Computed values

- gaseous WHEt5, name: pentaethylhydridotungsten: ωB97X-D3(BJ) Hirshfeld charge on the W atom 0.51 e, Hirshfeld charge on the lone H on the central W -0.05 e, least positive Hirshfeld charge on one ethyl ligand -0.12 e, most positive Hirshfeld charge on one ethyl ligand -0.03 e
- gaseous WOCl4(py)⁺, doublet, cation of: tetrachlorooxo(pyridine)tungsten: ωB97X-D3(BJ) Hirshfeld charge on the W atom 0.68 e, Hirshfeld charge on the O atom -0.20 e, least positive Hirshfeld charge on one Cl atom 0.00 e, most positive Hirshfeld charge on one Cl atom 0.05 e, Hirshfeld charge on the pyridine ligand 0.42 e, Hirshfeld spin population on the W atom 0.01